compound; case; functional; remark; result
Ruddlesden-Popper Ba3Zr2O7; (001) film at 0% biaxial strain, space group I4/mmm, the ideal Ruddlesden-Popper cell's axes a ≤ b; r²SCAN+rVV10; "this method missed its lab check; functionals give different space groups; r2SCAN+rVV10 missed a lab check of how strain shifts anatase's soft mode"; "relative weight of the soft mode in the phonon part of the permittivity (E ∥ a) 0.60; fraction of the b-axis ionic permittivity due to the soft mode 0.60"
Al-substituted CaTiO₃ perovskite (2 Al replacing Ti, 1 O vacancy, 8-f.u. cell); lowest arrangement found, stress-free, space group P1, pseudocubic axes a ≤ b ≤ c; r²SCAN+rVV10; "this method missed its lab check; the cell is polar, so this may be a frozen ferroelectric's response"; relative weight of the soft mode in the phonon part of the permittivity (E ∥ a) 0.12
perovskite phase of SrHfO₃; (001) film at 0% biaxial strain, space group Pnma, pseudocubic axes a ≤ b; r²SCAN+rVV10; "this method missed its lab check; r2SCAN+rVV10 missed a lab check of how strain shifts anatase's soft mode"; "relative weight of the soft mode in the phonon part of the permittivity (E ∥ a) 0.15; Δε_soft/ε_ion along c 0.15"